Within ωB97X-D3(BJ), the gas-phase protolysis Ir(acac)(CO)2 + N2H4 → Ir(NH2NH)(CO)2 + Hacac (Hacac: acetylacetone (enol), acac: acetylacetonate) is found to have a Ir-O distance (reacting bond in the first reactant) of 2.04 Å, a Ir-O Mayer bond order (reacting bond in the first reactant) of 0.94, a Hirshfeld charge on the Ir in the first reactant of 0.09 e, a H-N distance (reacting bond in the second reactant) of 1.02 Å and a H-N Mayer bond order (reacting bond in the second reactant) of 0.99.
the transition state of the gas-phase silylation Ir(acac)(CO)2 + SiH4 → Ir(SiH3)(CO)2 + Hacac (singlet path, step 1 of 2; Hacac: acetylacetone (enol), acac: acetylacetonate) was studied in ωB97X-D3(BJ), where its Ir-O distance (bond that the reaction breaks) equals 2.06 Å, its Ir-O Mayer bond order (bond that the reaction breaks) equals 0.77, its H-Si distance (bond that the reaction breaks) equals 1.60 Å, its H-Si Mayer bond order (bond that the reaction breaks) equals 0.70, its Ir-Si distance (bond that the reaction forms) equals 2.58 Å and its Ir-Si Mayer bond order (bond that the reaction forms) equals 0.45.
Within PBE0-D3(BJ), gaseous IrO2 is found to have a Ir-O distance (centre to ligand) of 1.679 Å, an intrinsic atomic orbital charge on the central Ir of 1.18 e and a Bader charge on the central Ir of 1.47 e.
gaseous IrOI⁻ (doublet, anion of: iodooxoiridium) was studied in ωB97X-D3(BJ) (remark: a ground state's spin is unsure), where its Ir-O distance equals 1.710 Å, its Ir-I distance equals 2.554 Å and its I-Ir-O angle equals 146 degrees.